Simulation summary

Within rev-vdW-DF2//r2SCAN+rVV10, the etch step *Al + *OH + HCl(g) + H2O(g) → *Al-Cl + H2O(g) + H2O(g) (HCl turning OH into H2O, with H2O as the proton's relay) on AlN(0001) with a mixed 3:1 OH:H₂O termination covering all outermost Al atoms (1.00 nm² surface cell) (remark: not checked against measurements; a better way to the gas may need less; other bonds change too; the polar slab has an unscreened field; the product has a lower form; the product is barely a minimum; the surface is metastable, as it has a lower form) is found to have an E_des (both gaseous products together) of 2.62 eV. Within HSE06-D3(BJ)//r2SCAN+rVV10, the etch step *Ti + *OH + HF(g) + NH3(g) → *Ti-F + H2O(g) + NH3(g) (HF turning OH into H2O, with NH3 as the proton's relay, with its F going to Ti) on tetragonal-phase SrTiO₃(001), SrO-terminated and hydroxylated (3.3 Sr–OH–Sr bridges and 3.3 lattice OH per nm²) (1.21 nm² surface cell) (remark: not checked against measurements; a better way to the gas may need less; the surface is metastable, as it has a lower form) is found to have a combined desorption energy of the two gas-phase products of 1.43 eV.